Computed values

[r2SCAN+rVV10] barium bismuth oxide (BaBi2O4) (R-3m), freestanding sheet, N = 2 layers: electron affinity χ = 2.04 eV
[LDA] AgZnAsO4 (I-4), (100) surface, 12.4 Å film: electron affinity χ = 5.88 eV
[r2SCAN+rVV10] chromium bromide (CrBr2) (P42/mnm), (001) face, film thickness 9.4 Å: ionisation energy = 4.95 eV
[r2SCAN+SOC] Mg4ZrAg5 intermetallic (P4/mmm), (110) face, film thickness 4.5 Å (remark: doubtful: it includes the strain energy of another functional's geometry): γ_surf = 1.04 J m⁻²
[PBEsol] Ti2CoCu intermetallic (Fm-3m) (remark: without LO-TO splitting): highest Γ-point phonon frequency = 264 cm⁻¹
[PBEsol] indium aluminum nitride (In3AlN4) (R-3m), (11-20) face, film thickness 8.0 Å: E_vac − EF = 4.49 eV
[LDA] TaP (I41md), Sc substituting for Ta, 1 in 18 (remark: doubtful: it includes the strain energy of another functional's geometry): ΔE_sub = -0.02 eV
[HSE03] FeMoO4Cl (P4/nmm), sheet, 1 layer (remark: not the ground state): maximum local spin moment = 4.128 Bohr magnetons